Computed values

| Compound | Space group | System | Theory | Remark | Result |
|---|---|---|---|---|---|
| monoclinic zinc tin nitride | P2$_1$/c | - | DFT (LDA) | doubtful: the gap is so narrow that the bands may be inverted | mean electron mass 0.04 m_e |
| trigonal Hf$_2$ZrSe$_4$Te$_2$ | P3m1 | +1% biaxial strain in the (0001) plane | DFT-r2SCAN | - | calculated band gap 0.00 eV |
| WMoO6 | P21/m | +1% biaxial strain in the (001) plane | DFT-PBE | - | energy relative to the unstrained cell 1.933 meV/atom; mean in-plane stress, positive in tension 2.361 GPa |
| orthorhombic WRe$_3$B$_8$ | Imm2 | -1.2% biaxial strain in the (001) plane | PET-OMAD-S (machine-learned potential) | - | volume 8.9 Å³/atom |